Calculated properties

## Au₄Cu₃In (C2/m), neutral Cu vacancy (V_Cu) (next to 8 Au and 4 Cu), 32 atoms/cell
HSE06 results
electronic density of states near the Fermi level (within about 0.4 eV): 0.254 states/eV per atom

## HfZr7N8 (C2/m), C substituting for N (site 4 of 4), 1 in 24
HSE12 results
electronic density of states near the Fermi level (within about 0.4 eV): 0.259 states/eV per atom

## BaCa₃Al₈ (P3m1)
SG4 results
electronic density of states near the Fermi level (within about 0.4 eV): 0.507 states/eV per atom

## Cr₄TiSe₈ (P3̄m1), substitutional As impurity at the Se site (As_Se) (4-fold site), on 1 of 16 sublattice sites
r2SCAN results
electronic density of states near the Fermi level (within about 0.4 eV): 0.311 states/eV per atom
spin polarisation of the electronic states near the Fermi level: 53.05 %
cell spin magnetic moment: 22.76 Bohr magnetons
highest spin magnetic moment among all atomic sites: 3.089 Bohr magnetons

## PdTe₂ (P3̄m1), substitutional Ir impurity at the Pd site (Ir_Pd), 16.7% Ir-doped
r2SCAN+SOC results
electronic density of states near the Fermi level (within about 0.4 eV): 0.417 states/eV per atom

## ScZn₄Ga₂ (P2/m)
LDA results
electronic density of states near the Fermi level (within about 0.4 eV): 0.319 states/eV per atom

## Zr₃CuAl₃Ge₂ (P6̄2m)
HSE06 results
electronic density of states near the Fermi level (within about 0.4 eV): 0.254 states/eV per atom

## AgAl₆ (R3̄m), neutral antisite Ag on the Al sublattice (Ag_Al) (site 1 of 3), 28 atoms/cell
r2SCAN results
electronic density of states near the Fermi level (within about 0.4 eV): 0.330 states/eV per atom

## BaSr3Pd2Ag6Ga8 (Fmm2)
HSE06 results
electronic density of states near the Fermi level (within about 0.4 eV): 0.416 states/eV per atom

## Cr3Si-type Ta₃Pt, substitutional Pd impurity at the Pt site (Pd_Pt), on 1 of 8 sublattice sites
v2-sregTM results
electronic density of states near the Fermi level (within about 0.4 eV): 0.998 states/eV per atom

## Ge₅Te₆ (C2/m)
PBEsol results
electronic density of states near the Fermi level (within about 0.4 eV): 0.478 states/eV per atom
Voigt–Reuss–Hill shear modulus: 18.82 GPa
polycrystalline Young's modulus (Hill): 49.64 GPa
ν (Hill average): 0.318
isotropic aggregate V_P: 3.304 km s⁻¹
transverse elastic wave velocity in the polycrystal: 1.706 km s⁻¹

## Fr2CuF6 (Fm-3m), Ag substituting for Cu, 1 in 4
PBEsol results
electronic density of states near the Fermi level (within about 0.4 eV): 0.368 states/eV per atom
spin polarisation of the electronic states near the Fermi level: 64.72 %
cell spin magnetic moment: 4 Bohr magnetons
highest spin magnetic moment among all atomic sites: 0.574 Bohr magnetons

## Ba₇Au₂In₂ (C2/m)
MS-PBEl results
remark: doubtful: the average over energy may be far from the value at the Fermi level itself, and can even change the other way
electronic density of states near the Fermi level (within about 0.4 eV): 1.014 states/eV per atom

## Ti₂VMo₅ (I4/mmm), substitutional Nb impurity at the vanadium site (Nb_V), on 1 of 4 sublattice sites
r2SCAN results
electronic density of states near the Fermi level (within about 0.4 eV): 1.007 states/eV per atom

## TiPdTe₄ (P3̄m1), substitutional Sn impurity at the Ti site (Sn_Ti), on 1 of 4 sublattice sites
SCAN+rVV10 results
electronic density of states near the Fermi level (within about 0.4 eV): 0.402 states/eV per atom

## Ba₂CuO₃ (Immm), substitutional Be impurity at the Cu site (Be_Cu), on 1 of 5 sublattice sites
PBEsol results
remark: doubtful: a missing or small moment may come from starting with too little spin, or none
electronic density of states near the Fermi level (within about 0.4 eV): 0.085 states/eV per atom